[ωB97M-V//r²SCAN+rVV10] OH-terminated amorphous TiO2 (4.1 OH nm⁻²), reaction OH* + Hacac → acac* + H2O (Hacac = acetylacetone (enol)), supercell area of 1.46 nm² (remark: not checked against measurements; one patch of a glass that a learned potential made): reaction energy to the adsorbed products, relative to the separated reactants = -1.32 eV, E(separated products) − E(separated reactants) = -0.01 eV, ΔE, separated reactants → separated products, annealed surface = -0.50 eV, E_des of the gaseous product = 1.31 eV
[HSE06 on r²SCAN geometries] a-InGaZnO (In:Ga:Zn = 1:1:4), O atom (of a hydroxyl; neighbours Zn at 2.01 Å (which has 5 O), Zn at 2.05 Å (4 O), Zn at 2.12 Å (5 O); H at 0.976 Å; 0.98 Å from the defect) at an O vacancy holding two H (charge +2; as one H on metal and a hydroxyl; the missing O was bonded to 4 Zn; nearest metals Zn at 2.0 Å, Zn at 2.3 Å, Zn at 2.3 Å, Zn at 2.3 Å and Zn at 3.5 Å) (remark: such values missed their lab check; a learned potential made the glass): oxygen-17 quadrupolar coupling C_Q = -5.91 MHz, η_Q = 0.41
[transition-state theory on optB88-vdW//r²SCAN+rVV10] amorphous SiO2 with 4.1 OH per nm², carrying the product of O-H* + Mo(PhEt)2 → O-Mo(PhEt)(PhEt·H)*, reaction Mo(PhEt)(PhEt·H)* + H2 → Mo(PhEt·H)(H2)* + PhEt (with the co-reactant's H-H bond parted), 1.45 nm² slab cell, gas phase at 10 Pa (remark: not checked against measurements; a lower path may exist; a structure isn't fully relaxed; one patch of a glass that a learned potential made; the adsorbed product is no minimum; the precursor's own reaction is doubtful; the slab has a lower form; with estimated vibrations): base-10 logarithm of the per-site net rate in s⁻¹ at 150 °C, assuming no competing reactions = -20.4, base-10 logarithm of the per-site net rate in s⁻¹ at 250 °C, assuming no competing reactions = -15.0, base-10 logarithm of the per-site net rate in s⁻¹ at 350 °C, assuming no competing reactions = -11.4, base-10 logarithm of the per-site net rate in s⁻¹ at 450 °C, assuming no competing reactions = -8.8
[r²SCAN+rVV10//rev-vdW-DF2] N,N'-dimethylacetamidinate detachment step Al(CH3CH(CH2)CH3)2(Me-amd)(ad) → Al(CH3CH(CH2)CH3)2(ad) + Me-amd(ad) on the Al/Rh-terminated (110) facet of RhAl, Me-amd: N,N'-dimethylacetamidinate (remark: this method puts whole depositions too far uphill): reaction energy relative to isolated adsorbed species, without coadsorbate interactions = -0.12 eV
[LAK on r²SCAN geometries] amorphous In-Zn-O with In:Zn = 1:2, In atom (neighbours O at 2.07, 2.07, 2.09 and 2.14 Å; nearest metal Zn at 3.12 Å; 2.29 Å from the defect) at an O vacancy (charge +1; the missing O was bonded to 2 In and 1 Zn; nearest metals Zn at 1.7 Å, In at 1.8 Å, In at 2.3 Å, In at 3.3 Å and Zn at 3.6 Å) (remark: a learned potential made the glass; this form is never the stable one in HSE06): s-orbital spin population in the atom's PAW sphere = 0.000 electrons, p spin population ρ_p inside the atom's PAW sphere = -0.001 electrons, net spin of d character in the atom's projector augmented-wave sphere = 0.002 electrons
[harmonic transition-state theory on r²SCAN+rVV10//rev-vdW-DF2] elementary step CH2NCH* + O* → CH2NC* + OH* on Cu(111) (remark: the same calculation in rev-vdW-DF2 missed its lab check on barriers): log10 of the forward rate constant in s⁻¹ at 200 °C, per site at unit coverages = 7.0, log10 of the forward rate constant in s⁻¹ at 300 °C, per site at unit coverages = 8.2, log10 of the forward rate constant in s⁻¹ at 400 °C, per site at unit coverages = 9.1, log10 of the reverse rate coefficient in s⁻¹ per surface site at 300 °C, for unit coverages of the reacting species = 2.0
[rev-vdW-DF2//r²SCAN+rVV10] fluorinated β-Ga2O3 (010) surface with an F coverage of 11.6 nm⁻², ligand transfer F* + Zn(C2H5)2 → C2H5* + ZnF(C2H5), which hands C2H5 to a top Ga atom (originally bonded to 3 F and 2 O), cell area 1.37 nm² (remark: not checked against measurements; the surface is metastable, as it has a lower form): ΔE from separated reactants to adsorbed products, prior to desorption = -1.62 eV, net reaction energy including product desorption, relative to the separated reactants, for the lowest-energy surface form found = -0.53 eV
[r²SCAN] a-InGaZnO (In:Ga:Zn = 1:2:1), O atom (bonded to 2 In and 1 Ga; 1.69 Å from the defect) at interstitial H (charge +1; as a hydroxyl; nearest metals Zn at 2.4 Å, Ga at 2.4 Å, In at 2.4 Å, Ga at 2.8 Å and In at 2.8 Å) (remark: not checked against measurements; a learned potential made the glass; without the cell's charged background, about 0.2 eV higher per unit of positive charge; with the core hole its sign may differ): initial-state ΔBE(O 1s) vs. the O mean in the defect-free film = 0.30 eV, initial-state O 1s core-level shift (CLS) from the same atom's binding energy in the pristine structure = 0.38 eV
[B2GP-PLYP-D3(BJ)//ωB97X-D3(BJ)] gas-phase dissociative electron attachment e⁻ + TaMeCl4 → TaCl4⁻ + CH3 (remark: not checked against measurements; a ground state's spin is unsure): thermochemical threshold at 0 K = 0.64 eV
[r²SCAN with semicore states] a-InGaZnO (In:Ga:Zn = 4:2:3), Zn atom (bonded to 4 O at 1.92 to 2.06 Å), quenched structure 3, no defects (remark: such values missed their lab check; a learned potential made the glass): ⁶⁷Zn quadrupolar coupling constant C_Q = 19.8 MHz
[optB88-vdW//r²SCAN+rVV10] amorphous Si3N4 with 4.3 NH2 and 4.3 NH per nm², HfCl4 adsorbed on a full inhibitor layer of butylamine (bound by BuNH2 → C4H11N*; 1.7 per nm²), less one molecule per cell,, 1.16 nm² cell (remark: not checked against measurements; one patch of a glass that a learned potential made; the slab has a lower form): molecular ΔE_ads (negative for binding) = -2.68 eV
[r²SCAN+rVV10] TiCl4 on clean amorphous HfO2, molecular adsorbate, areal density 0.84 nm⁻² (remark: partly dissociated, with a bond stretched by over 18%; one small patch, and a learned potential made the glass): shortest adsorbate–surface Cl–Hf distance = 2.54 angstrom, shortest adsorbate–surface Ti–O distance = 1.84 angstrom, largest Ti-Cl bond length change, adsorbed minus free molecule = 0.462 angstrom
[rev-vdW-DF2] coherently strained Nb on W(100) (remark: the same calculation in r2SCAN+rVV10 missed its lab check on wetting): differential formation energy per atom of monolayer 1, unstrained bulk metal reference (wetting if negative) = -0.83 eV, layer-resolved formation energy per atom, ML 2, relative to unstrained bulk metal = -0.04 eV, layer-resolved formation energy per atom, ML 3, relative to unstrained bulk metal = -0.10 eV, change in surface energy on adding the first monolayer, relative to the bulk metal = -1.32 J/m², burial energy per atom of the first monolayer, below the substrate's top layer = 0.86 eV
[r²SCAN] Al2O3 [R-3c], corundum-type, isotropic in-plane tensile strain in (10-10), zero stress normal to the plane (remark: past the first instability in r2SCAN): separation of the aluminum–oxygen neighbours most extended by the load when biaxially strained by 9.4% = 2.211 angstrom, separation of the aluminum–oxygen neighbours most extended by the load when biaxially strained by 9.8% = 2.229 angstrom, separation of the aluminum–oxygen neighbours most extended by the load when biaxially strained by 10% = 2.247 angstrom, separation of the aluminum–oxygen neighbours most extended by the load when biaxially strained by 10.2% = 2.280 angstrom, separation of the aluminum–oxygen neighbours most extended by the load when biaxially strained by 10.5% = 2.345 angstrom, separation of the aluminum–oxygen neighbours most extended by the load when biaxially strained by 11% = 2.492 angstrom
[B2GP-PLYP-D3(BJ)//ωB97X-D3(BJ)] the gas-phase dissociative electron attachment e⁻ + SiBr(NMe2) → Si(NMe2) + Br⁻ (remark: not checked against measurements): thermochemical threshold at 0 K = 0.54 eV
[r²SCAN+rVV10] hydroxylated wurtzite ZnO(0001), with 5.6 bridging OH per nm², reaction O-H* + O-Sn(NMe2)3* → (O)2Sn(NMe2)2* + HNMe2 (later ligand exchange; following O-H* + Sn(NMe2)4 → O-Sn(NMe2)3* + HNMe2; the grafted Sn is bonded to one O and one OH of the surface), 1.08 nm² cell (remark: this method missed its lab check on barriers; the polar slab has an unscreened field): energy barrier = 0.57 eV, activation energy of the reverse reaction starting from the adsorbed products = 0.84 eV, E_a,overall incl. desorption (largest energy increase from any state to a later one) = 0.94 eV
[LAK on r²SCAN geometries] a-InGaZnO (In:Ga:Zn = 2:2:1), O atom (bonded to 2 In, 1 Ga and 1 Zn at 1.92 to 2.26 Å), quenched structure 7, no defects (remark: such values missed their lab check; a learned potential made the glass): oxygen-17 quadrupolar coupling C_Q = 1.67 MHz
[optB88-vdW//rev-vdW-DF2] dissociation step *Al(CH3)2Cl → *Al(CH3)Cl + *CH3 on the (110) facet of Mo (remark: this method puts whole depositions too far uphill; a pose with a barely broken bond is lower): reaction energy relative to isolated adsorbed species, without coadsorbate interactions = -0.12 eV
[RPBE + dilute-defect thermodynamics] MoAl5 [R-3c], 0.2 atomic percent excess molybdenum (remark: the same calculation in r2SCAN missed its lab check on diffusion in compounds; a lower path may exist): Q_2V,eff (⟂ c, 300 °C), E_f,2V + E_m,2V = 6.58 eV, E_a,eff(Mo_i, basal, 300 °C), formation + migration = 4.86 eV
[ωB97M-V/SMD//B3LYP-D4] the first transition state in the aqueous cleavage of the Si-O bond of Si(CH3)3-OSi(CH3)2(OSi(CH3)3) by OH⁻, 3 further explicit waters, etchant at 1 mol/L, associative path; at this point: Si-O forms: Wiberg bond index of the Si–O bond to the leaving group = 0.56, intrinsic atomic orbital partial charge on the central silicon atom = 1.52 e, intrinsic atomic orbital (IAO) charge of the departing oxygen = -1.03 e, Wiberg bond order (WBO) of the forming silicon–oxygen bond = 0.27
[r²SCAN+rVV10] t-Hf0.5Zr0.5O2:Sr (P42/nmc) with 3.12% Sr on the cation sublattice and 1.56% charge-compensating V_O on the O sublattice, epitaxially strained to the (001) plane of the polar phase at -1% biaxial strain, in its own lowest-energy orientation, single Zr16Hf15SrO63 SQS: Bader charge of Sr (average) = 1.59 e, Bader charge of Hf (average) = 2.73 e, Bader charge of Zr (average) = 2.70 e, Bader charge of O (average) = -1.36 e
[r²SCAN + one-dimensional multiphonon theory with HSE06 coupling] diamond (C), Fe(C), net spin moment: 1 μB for charge +1, 0 μB for charge 0 (remark: one charge would lose its carrier to a band; other routes probably dominate; depends on where the coupling is taken; such values missed their lab check badly, and real capture can be far faster): hole-capture cross section of the 0 charge state at 300 K, direct multiphonon process = 1.4e-21 cm²
[r²SCAN ΔSCF on HSE06 geometries] Si4O5N2 on (001) silicon, Si atom (bonded to 1 F at 1.60 Å, 1 O at 1.62 Å and 2 N at 1.70 to 1.77 Å; bonded to the added F; 4.1 Å into the amorphous Si4O5N2 from the interface) at a Si dangling bond (backed by two N and one O) with added F (charge 0; 4.1 Å into the amorphous Si4O5N2 from the interface) in a stack (remark: atoms' shifts narrowly missed their lab check; one small model of the interface; the frozen core made Si's shifts 12% too large in test molecules; includes this model's interface dipole): silicon 2p core-electron binding energy relative to its average inside the Si with the defect absent = 4.00 eV
[DD-PBE0] a-In2O3 with interstitial F, site of a twofold-coordinated fluoride anion at charge -1, F–In distances of 2.11 and 2.28 Å, Fermi energy at the conduction band edge, with respect to ½F2 (remark: a learned potential made the glass; not checked against measurements; one site in one model): formation energy at charge -1 = -2.56 eV